Q: What does PBEsol give for rhombohedral Al₅In₂As₄Sb₃ (space group R3m) (remark: without LO-TO splitting)?
A: The highest optical phonon frequency at Γ is 361 cm-1.

Task: estimate the HSE06 result for rhombohedral AuLiH₂ (space group R-3m) ([0001] axis strained uniaxially by +3%).
Answer: calculated lowest direct band-gap energy E_dir 1.079 eV